crystal  symmetry  case  functional  density of states N(E) averaged over approximately E_F ± 0.2 eV [states/eV per atom]
CoNiGeSi  Pmn21  -2.4% biaxial strain in the (001) plane  DFT-PBEsol  0.399